| Crystal | System | Method | Remark | Result |
|---|---|---|---|---|
| OH-terminated α-cristobalite SiO₂(101) bearing 4.9 single Si–OH groups per square nanometer | surface O atom (bonded to H and Si, and to Hf of the adsorbate; level with the adsorbate-free surface's top heavy atom) beside the adsorbed product of the step O-Hf(NEt2)3* → O-Hf(NHEt)(NEt2)2* + CH2=CH2 (earlier: Hf(NEt2)4 binds at O-H and loses NEt2 as HNEt2), surface coverage 0.61 nm⁻² | r2SCAN+rVV10 | the product may have lower forms | length of the O–H bond 0.97 Å; length of the O–Si bond 1.65 Å; O–Hf(ads) bond length 2.49 Å |
| amorphous Al2O3 with 7.2 OH per nm² | O atom (bonded to H and C, and to Al of the surface) of intact adsorbed EtOH, coverage 0.90 per nm² | r2SCAN+rVV10 | one small patch, and a learned potential made the glass; the surface is metastable, as it has a lower form | length of the O–H bond 0.97 Å; length of the O–C bond 1.45 Å; distance from adsorbate O to the bonded surface Al atom 1.97 Å; height z (z = 0 at the top heavy atom of the adsorbate-free surface) -0.1 Å |